Computed values

We ran r2SCAN with HSE06 band edges on substitutional F on the O site (F_O) in AlGaZnO4 (Imma) (site 8h at 0 0.03 0.24) and found that its (+/0) thermodynamic transition level above the valence band edge is 5.05 eV and its (+/0) thermodynamic transition level below the conduction band edge is 0.05 eV.